{"formula": "amorphous In-Ga-Zn oxide (In:Ga:Zn = 1:4:1)", "case": "102 O atoms, defect-free, quenched sample 6", "xc": "LAK on r2SCAN geometries", "remark": "such values missed their lab check; a learned potential made the glass", "¹⁷O C_Q magnitude averaged over all sites [MHz]": 4.54, "average absolute nuclear quadrupole coupling constant (C_Q) of ¹⁷O for the 86 sites with 3-fold metal coordination [MHz]": 4.82, "average absolute nuclear quadrupole coupling constant (C_Q) of ¹⁷O for the 14 sites with 4-fold metal coordination [MHz]": 2.80}
{"formula": "amorphous Ga-Zn-O with Ga:Zn = 1:5", "case": "78 O atoms, defect-free, quenched sample 7", "xc": "r2SCAN with semicore states", "remark": "such values missed their lab check; a learned potential made the glass", "¹⁷O C_Q magnitude averaged over all sites [MHz]": 3.06, "average absolute nuclear quadrupole coupling constant (C_Q) of ¹⁷O for the 23 sites with 3-fold metal coordination [MHz]": 4.32, "average absolute nuclear quadrupole coupling constant (C_Q) of ¹⁷O for the 52 sites with 4-fold metal coordination [MHz]": 2.53, "average absolute nuclear quadrupole coupling constant (C_Q) of ¹⁷O for the 3 sites with 5-fold metal coordination [MHz]": 2.61}
{"formula": "amorphous oxide with a metal composition of In:Ga:Zn = 3:2:1", "case": "102 O atoms, defect-free, quenched sample 5", "xc": "LAK on r2SCAN geometries", "remark": "such values missed their lab check; a learned potential made the glass", "¹⁷O C_Q magnitude averaged over all sites [MHz]": 3.38, "average absolute nuclear quadrupole coupling constant (C_Q) of ¹⁷O for the 48 sites with 3-fold metal coordination [MHz]": 4.45, "average absolute nuclear quadrupole coupling constant (C_Q) of ¹⁷O for the 51 sites with 4-fold metal coordination [MHz]": 2.44, "average absolute nuclear quadrupole coupling constant (C_Q) of ¹⁷O for the 3 sites with 5-fold metal coordination [MHz]": 2.33}
{"formula": "amorphous oxide with a metal composition of In:Ga:Zn = 4:1:1", "case": "102 O atoms, defect-free, quenched sample 6", "xc": "LAK on r2SCAN geometries", "remark": "such values missed their lab check; a learned potential made the glass", "¹⁷O C_Q magnitude averaged over all sites [MHz]": 3.07, "average absolute nuclear quadrupole coupling constant (C_Q) of ¹⁷O for the 39 sites with 3-fold metal coordination [MHz]": 4.25, "average absolute nuclear quadrupole coupling constant (C_Q) of ¹⁷O for the 60 sites with 4-fold metal coordination [MHz]": 2.37, "average absolute nuclear quadrupole coupling constant (C_Q) of ¹⁷O for the 3 sites with 5-fold metal coordination [MHz]": 1.82}
{"formula": "amorphous In-Zn oxide (In:Zn = 1:5)", "case": "78 O atoms, defect-free, quenched sample 3", "xc": "LAK on r2SCAN geometries", "remark": "such values missed their lab check; a learned potential made the glass", "¹⁷O C_Q magnitude averaged over all sites [MHz]": 2.29, "average absolute nuclear quadrupole coupling constant (C_Q) of ¹⁷O for the 4 sites with 3-fold metal coordination [MHz]": 4.07, "average absolute nuclear quadrupole coupling constant (C_Q) of ¹⁷O for the 71 sites with 4-fold metal coordination [MHz]": 2.18, "average absolute nuclear quadrupole coupling constant (C_Q) of ¹⁷O for the 3 sites with 5-fold metal coordination [MHz]": 2.48}